DFT results

We ran scalar-relativistic Hartree-Fock on an isolated pair of neutral He and Sb atoms (lowest electronic state found, relative to the separate atoms) (remark: not checked against measurements) and found that its E_int at R = 0.8 Å is 60.04 eV, its E_int at R = 0.9 Å is 38.53 eV, its E_int at R = 1 Å is 25.00 eV, its E_int at R = 1.1 Å is 16.55 eV, its E_int at R = 1.2 Å is 11.27 eV and its E_int at R = 1.3 Å is 7.971 eV.
When an isolated system of one neutral magnesium atom and one neutral thallium atom (ΔE = E_pair − ΣE_atom, lowest electronic state identified) is calculated with scalar-relativistic LDA (remark: not checked against measurements; lacks spin-orbit coupling, which matters here), the E_int at R = 0.9 Å is 195.7 eV, the E_int at R = 1 Å is 125.3 eV, the E_int at R = 1.1 Å is 80.80 eV, the E_int at R = 1.2 Å is 52.97 eV, the E_int at R = 1.3 Å is 35.37 eV and the E_int at R = 1.4 Å is 24.01 eV.
When an isolated system of one neutral rhodium atom and one neutral hafnium atom (ΔE = E_pair − ΣE_atom, lowest electronic state identified) is calculated with scalar-relativistic LDA (remark: not checked against measurements), the E_int at R = 0.8 Å is 615.1 eV, the E_int at R = 0.9 Å is 357.6 eV and the E_int at R = 1 Å is 210.1 eV.
We ran scalar-relativistic ωB97M-V on an isolated system of one neutral potassium atom and one neutral bismuth atom (ΔE = E_pair − ΣE_atom, lowest electronic state identified) (remark: not checked against measurements; lacks spin-orbit coupling, which matters here) and found that its E_int at R = 3 Å is -1.065 eV.
When an isolated system of one neutral calcium atom and one neutral tantalum atom (ΔE = E_pair − ΣE_atom, lowest electronic state identified) is calculated with scalar-relativistic r2SCAN (remark: not checked against measurements; lacks spin-orbit coupling, which matters here), the E_int at R = 1.6 Å is 10.22 eV, the E_int at R = 1.8 Å is 3.808 eV, the E_int at R = 2 Å is 1.096 eV, the E_int at R = 2.2 Å is -0.152 eV and the E_int at R = 2.4 Å is -0.756 eV.
When an isolated system of one neutral carbon atom and one neutral technetium atom (ΔE = E_pair − ΣE_atom, lowest electronic state identified) is calculated with scalar-relativistic Hartree-Fock (remark: not checked against measurements), the E_int at R = 0.45 Å is 734.5 eV, the E_int at R = 0.5 Å is 545.0 eV, the E_int at R = 0.6 Å is 313.1 eV, the E_int at R = 0.7 Å is 181.8 eV, the E_int at R = 0.8 Å is 104.7 eV and the E_int at R = 0.9 Å is 58.99 eV.
When an isolated pair of neutral Ne and Cu atoms (lowest electronic state found, relative to the separate atoms) is calculated with scalar-relativistic LDA (remark: not checked against measurements), the E_int at R = 1 Å is 41.77 eV, the E_int at R = 1.1 Å is 24.63 eV, the E_int at R = 1.2 Å is 14.47 eV, the E_int at R = 1.3 Å is 8.498 eV, the E_int at R = 1.4 Å is 5.013 eV and the E_int at R = 1.5 Å is 2.979 eV.
We ran scalar-relativistic PBE0 on an isolated system of one neutral sodium atom and one neutral bismuth atom (ΔE = E_pair − ΣE_atom, lowest electronic state identified) (remark: not checked against measurements) and found that its E_int at R = 0.6 Å is 783.8 eV, its E_int at R = 0.7 Å is 470.3 eV and its E_int at R = 0.8 Å is 297.0 eV.
When an isolated pair of neutral He and N atoms (lowest electronic state found, relative to the separate atoms) is calculated with scalar-relativistic CCSD(T) (remark: not checked against measurements), the E_int at R = 1.2 Å is 3.802 eV, the E_int at R = 1.3 Å is 3.442 eV, the E_int at R = 1.4 Å is 2.448 eV, the E_int at R = 1.5 Å is 1.726 eV, the E_int at R = 1.6 Å is 1.207 eV and the E_int at R = 1.8 Å is 0.577 eV.
We ran scalar-relativistic r2SCAN on an isolated pair of neutral Na and W atoms (lowest electronic state found, relative to the separate atoms) (remark: not checked against measurements) and found that its E_int at R = 0.6 Å is 644.6 eV, its E_int at R = 0.7 Å is 369.1 eV and its E_int at R = 0.8 Å is 224.9 eV.
We ran scalar-relativistic MP2 on an isolated system of one neutral sodium atom and one neutral magnesium atom (ΔE = E_pair − ΣE_atom, lowest electronic state identified) (remark: not checked against measurements) and found that its E_int at R = 2.4 Å is 0.808 eV, its E_int at R = 2.6 Å is 0.437 eV, its E_int at R = 2.8 Å is 0.219 eV and its E_int at R = 3 Å is 0.099 eV.
We ran scalar-relativistic ωB97M-V on an isolated system of one neutral beryllium atom and one neutral sodium atom (ΔE = E_pair − ΣE_atom, lowest electronic state identified) (remark: not checked against measurements) and found that its E_int at R = 2 Å is 1.118 eV, its E_int at R = 2.2 Å is 0.479 eV, its E_int at R = 2.4 Å is 0.130 eV and its E_int at R = 2.6 Å is -0.042 eV.
When an isolated system of one neutral potassium atom and one neutral silver atom (ΔE = E_pair − ΣE_atom, lowest electronic state identified) is calculated with scalar-relativistic Hartree-Fock (remark: not checked against measurements), the E_int at R = 1.2 Å is 58.03 eV, the E_int at R = 1.3 Å is 39.72 eV, the E_int at R = 1.4 Å is 27.38 eV, the E_int at R = 1.5 Å is 19.00 eV, the E_int at R = 1.6 Å is 13.29 eV and the E_int at R = 1.8 Å is 6.677 eV.
We ran scalar-relativistic LDA on an isolated system of one neutral carbon atom and one neutral molybdenum atom (ΔE = E_pair − ΣE_atom, lowest electronic state identified) (remark: not checked against measurements) and found that its E_int at R = 0.9 Å is 55.71 eV, its E_int at R = 1 Å is 28.70 eV, its E_int at R = 1.1 Å is 13.03 eV, its E_int at R = 1.2 Å is 3.888 eV, its E_int at R = 1.3 Å is -1.433 eV and its E_int at R = 1.4 Å is -4.435 eV.
We ran scalar-relativistic PBE0 on an isolated system of one neutral hafnium atom and one neutral rhenium atom (ΔE = E_pair − ΣE_atom, lowest electronic state identified) (remark: not checked against measurements) and found that its E_int at R = 0.45 Å is 7145.4 eV, its E_int at R = 0.5 Å is 5020.7 eV, its E_int at R = 0.6 Å is 2543.6 eV, its E_int at R = 0.7 Å is 1363.0 eV, its E_int at R = 0.8 Å is 765.9 eV and its E_int at R = 0.9 Å is 441.1 eV.
We ran scalar-relativistic Hartree-Fock on an isolated pair of neutral Cl and Xe atoms (lowest electronic state found, relative to the separate atoms) (remark: not checked against measurements) and found that its E_int at R = 2 Å is 5.559 eV, its E_int at R = 2.2 Å is 2.941 eV, its E_int at R = 2.4 Å is 1.605 eV, its E_int at R = 2.6 Å is 0.904 eV and its E_int at R = 2.8 Å is 0.513 eV.
We ran scalar-relativistic MP2 on an isolated system of one neutral manganese atom and one neutral osmium atom (ΔE = E_pair − ΣE_atom, lowest electronic state identified) (remark: not checked against measurements; lacks spin-orbit coupling, which matters here; less sure, as one determinant describes the pair poorly) and found that its E_int at R = 1.6 Å is 5.105 eV.
When an isolated pair of neutral Ne and Pt atoms (lowest electronic state found, relative to the separate atoms) is calculated with scalar-relativistic ωB97M-V (remark: not checked against measurements; lacks spin-orbit coupling, which matters here), the E_int at R = 0.9 Å is 138.7 eV, the E_int at R = 1 Å is 86.70 eV, the E_int at R = 1.1 Å is 53.82 eV, the E_int at R = 1.2 Å is 33.12 eV, the E_int at R = 1.3 Å is 20.26 eV and the E_int at R = 1.4 Å is 12.39 eV.
When an isolated system of one neutral strontium atom and one neutral hafnium atom (ΔE = E_pair − ΣE_atom, lowest electronic state identified) is calculated with scalar-relativistic Hartree-Fock (remark: not checked against measurements), the E_int at R = 0.8 Å is 571.2 eV, the E_int at R = 0.9 Å is 357.8 eV and the E_int at R = 1 Å is 230.6 eV.
When an isolated system of one neutral argon atom and one neutral technetium atom (ΔE = E_pair − ΣE_atom, lowest electronic state identified) is calculated with scalar-relativistic Hartree-Fock (remark: not checked against measurements), the E_int at R = 0.25 Å is 8311.4 eV, the E_int at R = 0.3 Å is 5503.8 eV, the E_int at R = 0.35 Å is 3835.9 eV, the E_int at R = 0.4 Å is 2667.1 eV, the E_int at R = 0.45 Å is 1907.7 eV and the E_int at R = 0.5 Å is 1407.5 eV.
When an isolated pair of neutral Mg and Pd atoms (lowest electronic state found, relative to the separate atoms) is calculated with scalar-relativistic CCSD(T) (remark: not checked against measurements), the E_int at R = 1.2 Å is 36.87 eV, the E_int at R = 1.3 Å is 22.76 eV, the E_int at R = 1.4 Å is 13.92 eV, the E_int at R = 1.5 Å is 8.301 eV, the E_int at R = 1.6 Å is 4.674 eV and the E_int at R = 1.8 Å is 0.785 eV.
We ran scalar-relativistic r2SCAN on an isolated pair of neutral Ne and Ba atoms (lowest electronic state found, relative to the separate atoms) (remark: not checked against measurements; the basis may hold a barely bound electron too tightly) and found that its E_int at R = 0.35 Å is 2792.6 eV.
We ran scalar-relativistic CCSD(T) on an isolated pair of neutral Nb and W atoms (lowest electronic state found, relative to the separate atoms) (remark: not checked against measurements; lacks spin-orbit coupling, which matters here; less sure, as one determinant describes the pair poorly) and found that its E_int at R = 2 Å is -4.456 eV.
When an isolated system of one neutral germanium atom and one neutral technetium atom (ΔE = E_pair − ΣE_atom, lowest electronic state identified) is calculated with scalar-relativistic LDA (remark: not checked against measurements), the E_int at R = 0.3 Å is 8652.3 eV, the E_int at R = 0.35 Å is 5801.2 eV, the E_int at R = 0.4 Å is 4015.9 eV, the E_int at R = 0.45 Å is 2893.0 eV, the E_int at R = 0.5 Å is 2113.4 eV and the E_int at R = 0.6 Å is 1105.9 eV.